{"compound": "As replacing Si at the (103)[010] STGB in C11b MoSi2", "system": "one solute atom per 0.99 nm²", "method": "r2SCAN", "remark": "not checked against measurements", "segregation energy from a substitutional site in bulk MoSi2 (negative if bound) (most stable site) [eV]": -0.11}
{"compound": "Si substituting for Mo at the coincidence interface of tetragonal MoSi2(110) with Ti-terminated TiN(111)", "system": "one antisite atom per 0.71 nm², matched at 4:9 surface cells, rotated by 0.1°, TiN strained by 0.9% and 0.6%", "method": "PBEsol", "remark": "not checked against measurements; an idealized interface, with no sites tried inside the TiN", "segregation energy from a substitutional site in bulk MoSi2 (negative if bound) (most stable site) [eV]": -3.80}
{"compound": "Cl substituting for Mo at the coincidence interface of tetragonal MoSi2(110) with Si-terminated 3C-SiC(111)", "system": "substituting on the most open Mo site, one solute atom per 0.71 nm², matched at 4:9 surface cells, rotated by 0.1°, SiC strained by -2% and -2.3%", "method": "r2SCAN", "remark": "not checked against measurements; an idealized interface, with no sites tried inside the SiC; the solute relaxes over 1 Å off that site", "segregation energy from a substitutional site in bulk MoSi2 (negative if bound) [eV]": -4.25}
{"compound": "S substituting for Si at the coincidence interface of tetragonal MoSi2(110) with β-Si3N4(0001)", "system": "one solute atom per 0.53 nm², matched at 3:1 surface cells, rotated by 29.9°, Si3N4 strained by 3.1% and 2.8%", "method": "RPBE", "remark": "not checked against measurements; an idealized interface, with no sites tried inside the Si3N4", "segregation energy from a substitutional site in bulk MoSi2 (negative if bound) (most stable site) [eV]": -1.98}